With HSE06 on r2SCAN geometries, we obtain for a Zn atom (bonded to 4 O at 1.91 to 2.03 Å) in a-InGaZnO4 model prepared by cooling at 270 K/ps (defect-free, quenched sample 7) (remark: such values missed their lab check; a learned potential made the glass) a nuclear quadrupole coupling constant C_Q of ⁶⁷Zn of 18.4 MHz.